## Ca3SnTe4 [R-3m]
r2SCAN+rVV10 results
calculated energy band gap: 1.50 eV

## K3P [P63/mmc]
HSE06 results
calculated energy band gap: 0.89 eV

## CdGaSbSe [Pca2_1, #29]
DD-RSH-CAM with spin-orbit coupling results
calculated energy band gap: 1.23 eV

## La7Y24VO48 [R-3, #148]
HSE06 results
calculated energy band gap: 3.41 eV

## Bi2Te3 [R-3m], start: HSE06
GW (G₀W₀@HSE06) results
calculated energy band gap: 0.69 eV
experimental value: band gap = 0.15 eV (tellurobismuthite)

## La2Cu2Al [P4/mbm, #127]
r2SCAN+rVV10 results
calculated energy band gap: 0.00 eV

## PrNi3Ge2 [P6/mmm]
r2SCAN results
remark: 4f levels left out
calculated energy band gap: 0.00 eV

## tetragonal ZrO2
HSE06 results
calculated energy band gap: 5.74 eV
experimental value: band gap = 5.8 eV (tetragonal)

## Gd8CoAl7O24 [P-1, #2]
HSE06 results
calculated energy band gap: 4.83 eV

## CoAl15Ge16O48 [P312, #149]
HSE06 results
calculated energy band gap: 4.36 eV

## Zr12V12BC17 [C2/m, #12], spin-restricted
r2SCAN results
calculated energy band gap: 0.00 eV

## Ba3GaN3 [P63/m]
DD-r2SCANH with spin-orbit coupling results
calculated energy band gap: 1.37 eV

## AgZn2AlSe4 [I-4, #82]
G0W0 with spin-orbit coupling results
calculated energy band gap: 2.26 eV

## CeGeSi [I4_1md, #109]
r2SCAN results
calculated energy band gap: 0.00 eV

## SmGaTe2 [P2_1/m, #11]
HSE06 results
remark: 4f levels left out
calculated energy band gap: 1.26 eV

## Be8Al8VSi7N24 [P1, #1]
HSE06 results
calculated energy band gap: 2.94 eV